Computed values

## ScPtGaAl (Cmc2₁, #36)
MACE-MPA-0 (machine-learned potential) results
remark: without LO-TO splitting
highest phonon wavenumber at q = 0 (without LO–TO splitting): 304 cm^-1

## Sc₆GeTe₅ (C2/m, #12)
MACE-MPA-0 (machine-learned potential) results
remark: without LO-TO splitting
highest phonon wavenumber at q = 0 (without LO–TO splitting): 226 cm^-1

## Co₂Ni₈Zn (C2/m, #12)
PET-OMat-S (machine-learned potential) results
remark: without LO-TO splitting
highest phonon wavenumber at q = 0 (without LO–TO splitting): 266 cm^-1

## CsPSSe2 (Immm)
PBEsol results
remark: without LO-TO splitting
highest phonon wavenumber at q = 0 (without LO–TO splitting): 509 cm^-1